Calculated properties

HISS run on (110)-oriented IrPdCuGa surface (F4̄3m), 10.6 Å slab finished: work function = 4.94 eV
HISS+SOC run on MgPtIn, (110) film, about 11 Å thick, with Ga for the outermost In finished: work function = 3.86 eV
HISS run on (110)-oriented SrGa₂Al surface (Pnma), 9.1 Å slab finished: work function = 3.52 eV
rev-vdW-DF2 run on Ti₃WIr₂, (110) slab, ~9 Å slab cut parallel to {110} of the cubic parent structure, with Ni occupying the outermost Ir sites finished: work function = 4.30 eV
rVV10 run on ordered PtS₀.₅Te₁.₅ (C2/m), freestanding sheet, number of layers: 2 finished: work function = 4.73 eV
r²SCAN run on (001)-oriented Sc₆Ru₅Ag surface (Immm), 6.7 Å slab finished: work function = 4.22 eV
HSEsol+SOC run on (112̄0)-oriented BaSrRhGe surface (R3m), 6.5 Å slab finished: work function = 2.54 eV
MS0 run on (101̄0)-oriented NiCuAl₄ surface (P3̄m1), 4.9 Å slab finished: work function = 4.40 eV
PBEsol run on wilkmanite (Ni₃Se₄), (001) slab, 10.5 Å slab finished: work function = 5.19 eV
PBEsol run on (100)-oriented InBi surface (I4/m), 12.0 Å slab finished: work function = 3.97 eV
PBEsol run on (110)-oriented Sc₃AgIn₂ surface (P4/mmm), 4.7 Å slab finished: work function = 3.66 eV
HSE06 run on Mg2Eu, (10-10) film, about 11 Å thick finished: work function = 2.96 eV
PBEsol run on ZrBi (P213), (001) surface, 5.8 Å film finished: work function = 4.43 eV
LDA run on MoCS (Cmc21), (010) surface, 5.0 Å film finished: work function = 4.85 eV
PBEsol run on Sc2In3 (P4/m), (100) surface, 3.5 Å film finished: work function = 3.87 eV
WC run on (101̄0)-oriented La₃Pd₆Zn₂Al surface (P3̄m1), 4.9 Å slab finished: work function = 3.65 eV